Calculations on rock-salt AlN co-doped with 25 at.% Be and 25 at.% Sn (cation basis) (stress-free, one quasi-random Al24Be12Sn12N48 cell) with r²SCAN+rVV10 yield a mean atomic charge of Al from Bader analysis of 2.53 e, a mean atomic charge of Sn from Bader analysis of 2.24 e, a mean atomic charge of Be from Bader analysis of 1.73 e and a mean atomic charge of N from Bader analysis of -2.26 e.